Crystal & Space group & System & Functional & Remark & Result \\
\hline
Ge₂Te₃ & P3̄1m & - & r²SCAN+rVV10 & - & exfoliation energy 21.0 meV/Å²; exfoliation energy 87 meV/atom; exfoliation energy from a better stacking 22.0 meV/Å²; layer states at Fermi level 0.45 per eV per atom; layer work function 5.11 eV \\
Ti₄Lu₂O₁₁ & C2/c & Tiᵢ & r²SCAN with HSE06 band edges & further charges may be stable & zero phonon line (hole capture at charge +3) 3.37 eV; relaxation energy (hole capture at charge +3) 1.20 eV; emission peak if radiative (hole capture at charge +3) 2.17 eV; emission width at 300 K (hole capture at charge +3) 0.77 eV \\
Ti₅Si₂P₂(110) surface & Cmce & terminated by half a plane of Ti over Ti and Si & DFT (r2SCAN) & - & surface energy 2.26 J/m2 \\
CdHgTeSe & R3m & V(Te) & hybrid DFT (HSE06) & further charges may be stable & transition level above valence band (+2/0) 0.38 eV; transition level below conduction band (+2/0) 0.02 eV \\